Within r2SCAN+D4, sphalerite (zinc monosulfide) is found to have a single-crystal elastic constant C33 of 109 GPa, a single-crystal elastic constant C44 of 50.5 GPa and a single-crystal elastic constant C66 of 50.5 GPa. When it is measured, the C44 is 46.3 GPa (zinc blende).